At the harmonic transition-state theory on optB88-vdW//rev-vdW-DF2 level, CH₃CH₂CHCH₂* → CH₃CHCHCH₂* + H* on Rh(211) (remark: the same calculation in rev-vdW-DF2 missed its lab check on barriers) shows a log10(k_f/s⁻¹) at 200 °C of 12.3, a log10(k_f/s⁻¹) at 300 °C of 12.4, a log10(k_f/s⁻¹) at 400 °C of 12.5, a log10 of the backward rate constant in site⁻¹ s⁻¹ at 300 °C and unit coverages of 6.4 and a log10 of the fraction of gas-phase collisions with the surface that lead to reaction at 300 °C of 0.0.

At the harmonic transition-state theory on RPBE//rev-vdW-DF2 level, the reaction CH3Br* → CH3* + Br* on Mo(110) shows a log10(k_f/s⁻¹) at 200 °C of 8.5, a log10(k_f/s⁻¹) at 300 °C of 9.3, a log10(k_f/s⁻¹) at 400 °C of 9.8, a log10 of the backward rate constant in site⁻¹ s⁻¹ at 300 °C and unit coverages of -8.7 and a log10 of the fraction of gas-phase collisions with the surface that lead to reaction at 300 °C of -4.2.

According to harmonic transition-state theory on rev-vdW-DF2, the conversion of adsorbed CCHCH₂CC and adsorbed oxygen into adsorbed CCHCHCC and adsorbed OH on Ru(0001) (remark: this method missed its lab check on barriers) has a log10 of the forward rate constant in site⁻¹ s⁻¹ at 200 °C and unit coverages of -2.5, a log10 of the forward rate constant in site⁻¹ s⁻¹ at 300 °C and unit coverages of 0.2, a log10 of the forward rate constant in site⁻¹ s⁻¹ at 400 °C and unit coverages of 2.1 and a log10 of the backward rate constant in site⁻¹ s⁻¹ at 300 °C and unit coverages of 4.3.

At the harmonic transition-state theory on r²SCAN+rVV10//rev-vdW-DF2 level, HCHO* → HCO* + H* on Ir(111) already carrying 3.9 × 10¹⁴ CH/cm² (slab area 1.03 × 10⁻¹⁴ cm² per cell) (remark: the same calculation in rev-vdW-DF2 missed its lab check on clean surfaces' barriers; the saddle is mainly another motion than the bond's breaking) shows a log10(k_f/s⁻¹) at 200 °C of 11.9, a log10(k_f/s⁻¹) at 300 °C of 12.0, a log10(k_f/s⁻¹) at 400 °C of 12.1 and a log10 of the backward rate constant in site⁻¹ s⁻¹ at 300 °C and unit coverages of 5.0.